AsRbSr [Pnma, orthorhombic] by r2SCAN+rVV10 => bulk modulus 26 GPa